| Compound | Symmetry | Case | Method | Result |
|---|---|---|---|---|
| Ba₃Ti₂SnO₉ | #35 | uniaxial [010] strain of -1.2% | PBEsol | calculated band gap 2.44 eV |
| Li₂TaNbO₆ | #146 | - | PBEsol | E_f -2.71 eV/atom |